First-principles data

Q: What does BEEF-vdW give for Ge6PbSi5 [P3m1]?
A: The computed VBM–CBM gap is 0.00 eV.

Task: estimate the HSE06 hybrid DFT result for GeMgO3 [Pbca] ((001) plane strained biaxially by -2.25%, remaining dimensions unchanged).
Answer: conduction-band effective mass 0.40 mₑ

Q: What does PBEsol+DMFT give for AlMnPd2 [P4/mmm] (remark: not the ground state)?
A: The largest persistent d-electron local moment in the paramagnet is 3.808 Bohr magnetons and the maximum instantaneous local moment of a d shell is 3.905 Bohr magnetons.

Task: estimate the r2SCAN meta-GGA result for MnNF [Pmn21] (at 8 GPa).
Answer: V/N 9.5 Å3/atom

Task: estimate the revTPSS result for a sheet of WMoS3Se (remark: doubtful).
Answer: hole effective mass mh* harmonically averaged over directions 0.493 mₑ

Task: estimate the r2SCAN meta-GGA result for CoPt4Ni2Cu [P4mm].
Answer: lowest optical phonon frequency at Γ (imaginary shown as negative) 52.80 cm^-1

Q: What does PBEsol+DMFT give for AsFe3W2 [P63/mmc]?
A: The largest persistent d-electron local moment in the paramagnet is 0.711 Bohr magnetons, the maximum instantaneous local moment of a d shell is 1.865 Bohr magnetons and the mass enhancement factor is 1.827.

Q: What does DFT-LDA give for Mo3Re5 [P4/mmm] (on the lattice of Mo3Cr5)?
A: The density of electronic states g(E) within roughly 0.2 eV on either side of the Fermi level is 0.779 states/eV per atom.